Task: estimate the PBEsol ΔSCF on r2SCAN+rVV10 geometries result for a C atom (in C6H18N3Zr; bonded to 3 H and N; one of 2 alike) of the adsorbed product of the step O-Zr(NEtMe)3* + NH3 → O-Zr(NH2)(NEtMe)2* + HNEtMe (earlier: Zr(NEtMe)4 binds at O-H and loses NEtMe as HNEtMe) on (101) face of alpha-cristobalite SiO2 carrying 4.9 hydroxyls per square nanometre as single silanols (adsorption density 0.61 nm⁻²) (remark: its lab check passed, but had no case like this; the product may have lower forms).
Answer: core-level C 1s binding energy (from the vacuum level of the adsorbate-free surface, calibrated to one measured line) 290.77 eV

Q: What does HSE06 ΔSCF on r2SCAN+rVV10 geometries give for a C atom (in C6H17HfN2O; bonded to 3 H and N; one of 2 alike) of the adsorbed product of the step O-Hf(NEtMe)3* + H2O → O-Hf(NEtMe)2(OH)* + HNEtMe (earlier: Hf(NEtMe)4 binds at O-H and loses NEtMe as HNEtMe) on amorphous HfO2 surface at a coverage of 6.7 OH per nm² (adsorption density 0.84 nm⁻²) (remark: its lab check passed, but had no case like this; one small patch, and a learned potential made the glass; the product may have lower forms)?
A: The core-level C 1s binding energy (from the vacuum level of the adsorbate-free surface, calibrated to one measured line) is 289.67 eV.